BEEF-vdW gives a (101) slab of niobium boride Nb₃B₂ in #127 (4.3 Å thick film) a density of states N(E) averaged over approximately E_F ± 0.2 eV of 0.690 states/eV per atom.
SG4 gives a film with its surfaces parallel to the (101̄0) planes of yttrium gallium arsenide Y₆GaAs₂ (thickness ≈ 14 Å, indices referred to the ordered cell) a density of states N(E) averaged over approximately E_F ± 0.2 eV of 1.272 states/eV per atom.
HSE06+D3(BJ) predicts that a freestanding sheet of copper niobium selenide CuNb₂Se₆ in #12 (1L) has a density of states N(E) averaged over approximately E_F ± 0.2 eV of 0.335 states/eV per atom.
DFT-HSE06 predicts that a (100) slab of AgSbSe₃ in #12 (20.4 Å thick film) has a density of states N(E) averaged over approximately E_F ± 0.2 eV of 0.434 states/eV per atom.